First-principles data

ScAgGe, film, in (10-10) orientation,, ~8 Å thick, indexed on the ordered crystal's axes, outermost Ag replaced by Zn by LDA → workfunction 4.2 eV
WMo2 [Fmmm, #69], (001) face, d_slab = 20.0 Å by PBE → workfunction 4.5 eV
Hf2ZrTi2N5 [Imm2, #44], (010) face, d_slab = 8.8 Å by r²SCAN+rVV10 → workfunction 2.2 eV
PdAu2 [I4/mmm, #139], (001) face, d_slab = 18.1 Å by PBEsol → workfunction 5.4 eV
NiSi, film, in (001) orientation,, thickness ≈ 8 Å, Al substituted for the outermost Si by revPBE → workfunction 3.9 eV
TiWAl4 [Amm2, #38], (010) face, d_slab = 9.6 Å by PBE → workfunction 4.3 eV
W2MoSi6 [Immm, #71], (001) face, d_slab = 9.7 Å by LDA → workfunction 5.1 eV
beta-MoSi2 [P6222], (0001) surface, 8.8 Å film by revPBE → workfunction 4.1 eV; vs experiment: MoSi2 (I4/mmm): work function = 4.73 eV
CSi4 [C2/m], (110) surface, 9.5 Å film by PBE → workfunction 4.4 eV
TaW [Cmmm, #65], (010) face, d_slab = 13.8 Å by AM05 → workfunction 4.7 eV
GaAs, film, in (110) orientation,, thickness ≈ 10 Å, N substituted for the outermost As by PBE → workfunction 4.7 eV
Ru3Ga [I4/mmm, #139], (100) face, d_slab = 3.7 Å by r2SCAN → workfunction 4.7 eV
Sb4S3SeTe2, neutral Te antisite on the Sb site (TeSb) (site 1 of 4) in a sheet, supercell of 20 atoms by r²SCAN+D3(BJ) (remark: doubtful) → workfunction 4.5 eV
TaNbC2 [P-6m2], (11-20) surface, 5.5 Å film by PBEsol → workfunction 3.9 eV
AgCdSb3 [I4mm], sheet, 1 layer by rVV10 (remark: doubtful) → workfunction 4.8 eV
PdNiGe2 [Pmn2_1, #31], (100) face, d_slab = 7.0 Å by r2SCAN → workfunction 4.6 eV